crystal  symmetry  case  functional  remark  result  measured
Zn$_2$SeO$_3$  Pn$\bar{3}$m  -  DFT (LDA)  -  average volume per atom 12.1 Å^3/atom  -
YZnIn$_6$  P4/mmm  tin-for-indium substitution (site 1 of 2), site fraction 1/24  PET-OMat-S (machine-learned potential)  -  substitution energy -0.13 eV  -
Mg4Zr5  I4/mmm  (100) surface, 14.1 Å film  vdW-DF3-opt1  -  vacuum work function 3.50 eV  -
(110)-oriented Hf$_5$CN$_4$ surface  C2/m  12.1 Å thick  DFT-HSE06  -  calculated VBM–CBM gap 0.00 eV  -
In$_4$Al$_3$As$_4$Sb$_3$  R3m  neutral aluminum vacancy (next to 1 As and 3 Sb), supercell size: 42 atoms  DFT-PBEsol  doubtful: it relaxed to a cell whose proportions differ from the given one's by over 8%  calculated energy separation between the highest filled and lowest empty states 0.000 eV  -
La5YIn6  C2/m  neutral La vacancy (site 1 of 3), 24-atom cell, from the pure elements  PET-MAD-S 1.6 (machine-learned potential)  -  formation energy E$_f$ 1.36 eV  -
MgScAu2  -  (110) film, about 9 Å thick, with Zn for the outermost Au  DFT-PBEsol  -  DOS within ~0.2 eV of E$_F$ 0.694 states/eV per atom  -
La4Pt3Zn  Pmm2  Cd substituting for Zn, 1 in 4  r2SCAN+SOC  doubtful: it includes the strain energy of another functional's geometry  substitution energy 0.22 eV  -
Sb$_4$Se$_4$TeS  C2/m  -  r2SCAN+D3(BJ)  -  density 5.815 g cm⁻³; mean nearest-neighbor separation 2.817 Å; lattice parameter a 19.65 Å; b-axis lattice constant 4.042 Å; unit-cell edge length c 6.974 Å; cell angle beta (conventional cell) 96.99 deg  -
InGaO$_3$ II  -  tellurium-for-gallium substitution, 12.5% Te-doped  DFT-HSE06  doubtful: the k-mesh, or the interpolation on it, may be too coarse  calculated widest band gap in the vicinity of the Fermi level 2.097 eV; net spin magnetic moment per cell 0.500 μB; maximum site-projected spin moment 0.208 μB  undoped InGaO3 (β-Ga2O3 type, C2/m): band gap = 3.3 eV (approximate)
Sn$_2$Se$_3$  Cc  neutral selenium vacancy (site 2 of 3), supercell size: 30 atoms  DFT-HSE06  -  calculated widest band gap in the vicinity of the Fermi level 1.280 eV; calculated energy separation between the highest filled and lowest empty states 1.280 eV  -
CoSn2  I4/mcm  Bi substituting for Co, 1 in 8  PBEsol+DMFT  -  max. long-lived d moment (PM state) 0.290 μB; largest unscreened (instantaneous) d-shell local moment 1.438 μB  -
Mg3Pd2Ag3  P-62m  (10-10) surface, 12.6 Å film  mBEEF  -  vacuum work function 4.04 eV  -
Sb4SSeTe4  -  neutral Va_Sb defect (site 2 of 4) in a sheet, 20 atoms/cell  DFT-HSE06  doubtful  vacuum work function 5.33 eV  -
(100)-oriented TiTa$_2$NbC$_4$ surface  I$\bar{4}$m2  8.8 Å thick  DFT-HSE06  doubtful: it includes the strain energy of another functional's geometry  surface energy 1.64 J m-2  -
ordered In$_{0.5}$Al$_{0.5}$P  Pmm2  -  DFT-PBEsol  -  lattice parameter a 4.010 Å; b-axis lattice constant 4.010 Å; unit-cell edge length c 16.99 Å  -